compound, symmetry, functional, result
CdGePAs, R3m, DFT-PBEsol, elastic constant C13 35.36 GPa; elastic constant C33 109.7 GPa; elastic constant C44 22.55 GPa; Poisson's ratio (Hill average) 0.343; longitudinal speed of sound in a polycrystal 4.236 km/s; transverse speed of sound in a polycrystal 2.069 km/s
Zn6SSeTe4, P3m1, DFT-PBEsol, elastic constant C13 31.73 GPa; elastic constant C33 108.8 GPa; elastic constant C44 20.67 GPa; Poisson's ratio (Hill average) 0.303; longitudinal speed of sound in a polycrystal 3.996 km/s; transverse speed of sound in a polycrystal 2.123 km/s
BiAlCl6, P312, rVV10, elastic constant C13 2.69 GPa; elastic constant C33 22.67 GPa; elastic constant C44 2.02 GPa; Poisson's ratio (Hill average) 0.344
Al3AsSb2, P3m1, DFT-PBEsol, elastic constant C13 31.55 GPa; elastic constant C33 114.6 GPa; elastic constant C44 27.98 GPa; Poisson's ratio (Hill average) 0.270; Vickers hardness (empirical estimate) 4.782 GPa; longitudinal speed of sound in a polycrystal 4.954 km/s